First-principles data

compound; space group; system; functional; remark; result
W3MoMn8; P3m1, #156; neutral tungsten antisite on the manganese site (site 4 of 4), supercell of 36 atoms; r²SCAN+rVV10; -; density of states within about 0.4 eV of the Fermi level 1.167 states/eV per atom
Ta2PdSe6; C2/m; Hf substituting for Ta, 1 in 6; SevenNet-0 (machine-learned potential); doubtful: it includes the strain energy of another functional's geometry; substitution energy -1.1 eV
VMoS2Se2; Cm, #8; -; PBEsol+DMFT; -; "largest lasting moment of a d shell in the paramagnet 0.529 μB; largest instantaneous moment of a d shell 1.848 μB; mass enhancement of the quasiparticles 1.500"
In8P7As; Amm2, #38; neutral vacant indium site (site 2 of 6), supercell of 32 atoms; v2-sregTM; doubtful: the moment doesn't fit the electron count, so bands are partly filled on this k-mesh; "computed widest gap near the Fermi level 0.640 eV; computed gap between filled and empty levels 0.000 eV"
NbPd12Sn3; P4/mmm; Sb substituting for Sn (site 2 of 2), 1 in 6; HSE06; -; density of states within about 0.4 eV of the Fermi level 0.299 states/eV per atom
Ta2NbWRu2; Cmmm; (100) surface, 8.9 Å film; WC; -; work function 4.3 eV
InB2P2As; P3m1; Ge substituting for As, 1 in 4; LDA; doubtful: it includes the strain energy of another functional's geometry; substitution energy -0.1 eV
Rh2O3; Pbcn; (100) surface, 14.5 Å film; PBEsol; -; ionization potential 4.7 eV
Ta4Mo; -; (001) film, t_film ≈ 8 Å, surface ∥ parent {100}_cubic, outermost Ta → Zr; LDA; -; work function 3.8 eV
FeCoNi; P4/mmm; (110) surface, 6.9 Å film; MACE-MPA-0 (machine-learned potential); -; surface energy 2.5 J/m²
Ba3Li2ZnCd3Ga6; C2, #5; -; r²SCAN; -; "density of states within about 0.4 eV of the Fermi level 0.504 states/eV per atom; energy of mixing from BaZnCdGa2 and BaLiCdGa2 in the Imm2 structure -0.390 meV/atom"
EuCuSb; P63/mmc, #194; lead replacing antimony, substituted fraction x = 1/8; r²SCAN; doubtful; density of states within about 0.4 eV of the Fermi level 2.325 states/eV per atom
Mg13Co; C2/m, #12; neutral vacant magnesium site (site 1 of 5), supercell size: 28 atoms, chemical potential limit: Mg-rich; LDA; doubtful: it includes the strain energy of another functional's geometry; formation energy 1.0 eV
Ge2BiSb3Te8; Pm; sheet, 1 layer; r²SCAN+rVV10; doubtful; ionization potential 5.3 eV
Si6Ge5Sn; P-4m2, #115; arsenic replacing germanium (site 3 of 3), substituted fraction x = 1/20; SevenNet-l3i5 (machine-learned potential); -; substitution energy 0.2 eV
Ba2LaTaO6; C2/m, #12; hafnium replacing lanthanum, substituted fraction x = 1/4; r²SCAN; -; "lattice constant a 10.47 Å; lattice constant b 6.043 Å; lattice constant c 6.082 Å; mean distance from the doped site to its 6 nearest neighbours 2.142 Å; change in volume per atom -2.672 %"
Li5Sc3; Cmmm, #65; -; HSE06; -; formation energy 0.2 eV per atom
La3AgAu; Cmcm, #63; -; r²SCAN; -; volume 29 Å³ per atom
Ti2TaNbC4; Pmmm, #47; -; HSE06; -; density of states within about 0.4 eV of the Fermi level 0.204 states/eV per atom
WMoS3Se; P-3m1, #164; bromine replacing sulfur (site 2 of 3), substituted fraction x = 1/18; B3LYP; doubtful; "net spin moment of the cell 0.500 μB; largest spin moment on one atom 0.087 μB"
Hf2Ta3Mo3C8; P1, #1; neutral vacant molybdenum site (site 2 of 3), 32-atom cell, chemical potentials of the pure elements; PBEsol; -; formation energy 2.9 eV
Cs5AuBr4(110); I4/mmm, #139; film 14.4 angstroms in thickness; SCAN+rVV10; -; ionization potential 5.2 eV
Y3NiGa3Si2; P-62m; (10-10) surface, 5.9 Å film; HSE06; doubtful: it includes the strain energy of another functional's geometry; surface energy 1.2 J/m²
gamma′-TaCo3; -; -; optB86b-vdW; -; density of states within about 0.4 eV of the Fermi level 1.062 states/eV per atom
MgCd4SeTe4; Cm; neutral H interstitial, 30-atom cell; r²SCAN; -; largest shift of a host atom 0.613 Å
In4Ga2P3Sb3; P1, #1; germanium replacing indium (site 2 of 2), substituted fraction x = 1/8; LDA; doubtful: it includes the strain energy of another functional's geometry; substitution energy 0.9 eV
YGeBi; Cmcm, #63; -; r²SCAN; doubtful; density of states within about 0.4 eV of the Fermi level 0.331 states/eV per atom
Cd5S2SeTe2; Cm; (010) surface, 6.5 Å film; HSE06; -; ionization potential 6.0 eV
HfTiNi2GaBi; Fdd2, #43; -; r²SCAN; -; formation energy -0.5 eV per atom
M-europium tantalate; -; neutral interstitial europium, supercell of 24 atoms; HSE06; -; "net spin moment of the cell 33 μB; largest spin moment on one atom 6.583 μB"
Sr2AuAg3Al4; P-4m2, #115; -; r²SCAN+SOC; -; density of states within about 0.4 eV of the Fermi level 0.457 states/eV per atom
Mn4Al3(101); I4/mmm, #139; film 8.4 angstroms in thickness; PBEsol; -; net magnetic moment 0.5 μB per atom